Hf2GeO6 [P2_1/c] was studied in DFT (PBE), where its calculated bandgap energy equals 3.37 eV.
Within DD-RSH-CAM, NaLi2P [Pmmn] is found to have a calculated bandgap difference (lowest direct − fundamental, DD-RSH-CAM) of 0.01 eV.